Computed values

When monoclinic ZnMoO4 (C2/c) is calculated with r2SCAN+rVV10 shifted to the HSE06 gap, the direct absorption onset at α = 1 μm⁻¹ is 4.22 eV, the theoretical optical absorption onset relative to E_g is 0.14 eV, the direct absorption onset at α = 10 μm⁻¹ is 4.42 eV, the direct absorption coefficient at 589 nm is 0.00 per μm and the photovoltaic efficiency limit of a 0.5 μm film from direct optical transitions is 0.0 %.
When C36H30I2P2Pd (P-1) is calculated with r2SCAN+rVV10 shifted to the HSE06 gap, the direct absorption onset at α = 1 μm⁻¹ is 3.19 eV, the theoretical optical absorption onset relative to E_g is 0.29 eV, the direct absorption onset at α = 10 μm⁻¹ is 3.72 eV, the direct absorption coefficient at 589 nm is 0.00 per μm and the photovoltaic efficiency limit of a 0.5 μm film from direct optical transitions is 2.5 %.
We ran r2SCAN shifted to the HSE06 gap on monoclinic K3Y2BiO6 (C2/m) and found that its direct absorption onset at α = 1 μm⁻¹ is 4.30 eV, its theoretical optical absorption onset relative to E_g is 0.03 eV, its direct absorption onset at α = 10 μm⁻¹ is 4.34 eV, its direct absorption coefficient at 589 nm is 0.00 per μm and its photovoltaic efficiency limit of a 0.5 μm film from direct optical transitions is 0.0 %.
We ran r2SCAN+rVV10 shifted to the HSE06 gap on tetragonal C6H8FNO2 (P4_1) and found that its direct absorption onset at α = 1 μm⁻¹ is 7.17 eV, its theoretical optical absorption onset relative to E_g is 0.03 eV, its direct absorption onset at α = 10 μm⁻¹ is 7.67 eV, its direct absorption coefficient at 589 nm is 0.00 per μm and its photovoltaic efficiency limit of a 0.5 μm film from direct optical transitions is 0.0 %.
We ran r2SCAN shifted to the HSE06 gap on rhombohedral KAg2Be2F7 (R32) and found that its direct absorption onset at α = 1 μm⁻¹ is 4.97 eV, its theoretical optical absorption onset relative to E_g is 0.66 eV, its direct absorption onset at α = 10 μm⁻¹ is 6.23 eV, its direct absorption coefficient at 589 nm is 0.00 per μm and its photovoltaic efficiency limit of a 0.5 μm film from direct optical transitions is 0.0 %.
When tetragonal Fr2CrF5 (P4/mmm) is calculated with r2SCAN+U shifted to the HSE06 gap, the direct absorption onset at α = 1 μm⁻¹ is 6.86 eV, the theoretical optical absorption onset relative to E_g is 1.98 eV, the direct absorption onset at α = 10 μm⁻¹ is 6.91 eV, the direct absorption coefficient at 589 nm is 0.00 per μm and the photovoltaic efficiency limit of a 0.5 μm film from direct optical transitions is 0.0 %.
When orthorhombic NiSO4 (Cmcm) is calculated with r2SCAN+U shifted to the HSE06 gap, the direct absorption onset at α = 1 μm⁻¹ is 5.39 eV, the theoretical optical absorption onset relative to E_g is 0.37 eV, the direct absorption onset at α = 10 μm⁻¹ is 5.87 eV, the direct absorption coefficient at 589 nm is 0.00 per μm and the photovoltaic efficiency limit of a 0.5 μm film from direct optical transitions is 0.0 %.
We ran r2SCAN shifted to the HSE06 gap on YAsO4 (P21/c) and found that its direct absorption onset at α = 1 μm⁻¹ is 6.45 eV, its theoretical optical absorption onset relative to E_g is 0.32 eV, its direct absorption onset at α = 10 μm⁻¹ is 6.98 eV, its direct absorption coefficient at 589 nm is 0.00 per μm and its photovoltaic efficiency limit of a 0.5 μm film from direct optical transitions is 0.0 %.
When monoclinic La2NiGeO6 (P2_1/c) is calculated with r2SCAN+U shifted to the HSE06 gap, the direct absorption onset at α = 1 μm⁻¹ is 5.17 eV, the theoretical optical absorption onset relative to E_g is 0.41 eV, the direct absorption onset at α = 10 μm⁻¹ is 5.77 eV, the direct absorption coefficient at 589 nm is 0.00 per μm and the photovoltaic efficiency limit of a 0.5 μm film from direct optical transitions is 0.0 %.
When monoclinic Rb2KNaI4 (P2/m) is calculated with r2SCAN shifted to the HSE06 gap + SOC, the direct absorption onset at α = 1 μm⁻¹ is 4.49 eV, the theoretical optical absorption onset relative to E_g is 0.03 eV, the direct absorption onset at α = 10 μm⁻¹ is 5.61 eV, the direct absorption coefficient at 589 nm is 0.00 per μm and the photovoltaic efficiency limit of a 0.5 μm film from direct optical transitions is 0.0 %.
When monoclinic CsYP2O7 (P2_1/c) is calculated with r2SCAN shifted to the HSE06 gap, the direct absorption onset at α = 1 μm⁻¹ is 7.97 eV, the theoretical optical absorption onset relative to E_g is 1.03 eV, the direct absorption onset at α = 10 μm⁻¹ is 8.19 eV, the direct absorption coefficient at 589 nm is 0.00 per μm and the photovoltaic efficiency limit of a 0.5 μm film from direct optical transitions is 0.0 %.
When triclinic C9H16O4 (P-1) is calculated with r2SCAN+rVV10 shifted to the HSE06 gap, the direct absorption onset at α = 1 μm⁻¹ is 6.37 eV, the theoretical optical absorption onset relative to E_g is 0.71 eV, the direct absorption onset at α = 10 μm⁻¹ is 7.38 eV, the direct absorption coefficient at 589 nm is 0.00 per μm and the photovoltaic efficiency limit of a 0.5 μm film from direct optical transitions is 0.0 %.
When ZnCoGeO4 (P4122) is calculated with r2SCAN+U shifted to the HSE06 gap, the direct absorption onset at α = 1 μm⁻¹ is 4.29 eV, the theoretical optical absorption onset relative to E_g is 0.85 eV, the direct absorption onset at α = 10 μm⁻¹ is 4.94 eV, the direct absorption coefficient at 589 nm is 0.00 per μm and the photovoltaic efficiency limit of a 0.5 μm film from direct optical transitions is 0.0 %.
We ran r2SCAN shifted to the HSE06 gap on monoclinic Tb3ONSe2 (C2/m) (remark: 4f levels left out) and found that its direct absorption onset at α = 1 μm⁻¹ is 3.26 eV, its theoretical optical absorption onset relative to E_g is 0.32 eV, its direct absorption onset at α = 10 μm⁻¹ is 3.54 eV, its direct absorption coefficient at 589 nm is 0.00 per μm and its photovoltaic efficiency limit of a 0.5 μm film from direct optical transitions is 2.7 %.
When orthorhombic Ga2SnO4 (Ama2) is calculated with r2SCAN shifted to the HSE06 gap, the direct absorption onset at α = 1 μm⁻¹ is 4.22 eV, the theoretical optical absorption onset relative to E_g is 0.05 eV, the direct absorption onset at α = 10 μm⁻¹ is 4.35 eV, the direct absorption coefficient at 589 nm is 0.00 per μm and the photovoltaic efficiency limit of a 0.5 μm film from direct optical transitions is 0.0 %.
When rhombohedral KAgAl2Cl8 (R-3) is calculated with r2SCAN+rVV10 shifted to the HSE06 gap, the direct absorption onset at α = 1 μm⁻¹ is 6.19 eV, the theoretical optical absorption onset relative to E_g is 0.84 eV, the direct absorption onset at α = 10 μm⁻¹ is 7.14 eV, the direct absorption coefficient at 589 nm is 0.00 per μm and the photovoltaic efficiency limit of a 0.5 μm film from direct optical transitions is 0.0 %.